[r2SCAN on r2SCAN+rVV10 geometries] pristine copper (111) substrate, surface Cu atom (bonded to 9 Cu, and to 2 C of the adsorbate; 0.1 Å below the adsorbate-free surface's top heavy atom) beside the adsorbed product of the step C5H5* → C5H4* + H* (earlier: Cp is adsorbed alone), adsorption density 1.14 nm⁻² (remark: the product may have lower forms): Bader charge of Cu (ground state) = 0.14 e, Bader charge of Cu (with the core hole, counting its charge) = 0.64 e